DFT results

r²SCAN+rVV10 predicts that a surface Ti atom (bonded to 5 N, and to F of the adsorbate; 0.1 Å below the adsorbate-free surface's top heavy atom; one of 2 alike) beside intact adsorbed hexafluorobutadiene on bare TiN(100) (coverage 0.86 per nm²) (remark: partly dissociated, with a bond stretched by over 18%; at best metastable, as a reacted form is lower) has a min. Ti-N bond distance of 2.06 angstrom, a longest Ti–N bond length of 2.12 angstrom and a r(Ti_surf–F_ads) of 2.19 angstrom.